1. γ′-Fe₄C (Pm3̄m), spin polarization neglected: DFT-PBE N(E) within ~0.4 eV of EF 2.066 states/eV per atom, total energy with respect to the ferromagnetically initialised solution 312.1 meV per Fe atom
2. TiTaNbC3 (P-3m1), P-3m1 order with 33% unlike pairs: SevenNet-0 (machine-learned potential) E_form -0.7 eV atom⁻¹